[r2SCAN] tetragonal AlAgMg4 (I422, no. 97): V/N = 20.6 Å³/atom
[r²SCAN+rVV10] AmCl5 (P-1): Bader volume averaged over Am sites = 19.7 Å3, Bader volume averaged over Cl sites = 28.1 Å3
[r2SCAN] CuGaHfSe3 (Cmcm): ΔEf = -0.85 eV/atom
[r²SCAN+U] rhombohedral CeAg2KI6 (R-3, no. 148): modulus of the Ce atomic spin moment with SO coupling = 1.02 Bohr magnetons, total spin magnetization with SOC = 0.99 μB per formula unit
[r2SCAN] tetragonal InNi6As (P4/mmm, no. 123): volume scaling exponent of the magnetic moment = 5.71, K = 190 GPa
[r²SCAN + SOC] As2OS2 (P-1): valence-band spin splitting = 0.00 meV, linear spin-splitting coefficient for holes = 0.00 eV Å, conduction-electron spin splitting = 0.00 meV, spin-splitting parameter α of the conduction band = 0.00 eV Å
[r²SCAN+U] Cs2KCeF6 (Fm-3m): Ce–F nearest-neighbor distance = 2.29 Å, K–F nearest-neighbor distance = 2.54 Å, Cs–F nearest-neighbor distance = 3.42 Å
[r2SCAN] ZrRhB4 (Pbam): plasma frequency = 3.09 eV, r.m.s. Fermi speed = 3.33 ×10⁵ m/s, product of electrical resistivity ρ and carrier mean free path λ = 19.3 ×10⁻¹⁶ Ω m², ħω_p,min = 2.59 eV, largest principal value of ωp = 3.35 eV, electrical resistivity times electron mean free path (ρ·λ) for transport along the best axis = 15.5 ×10⁻¹⁶ Ω m²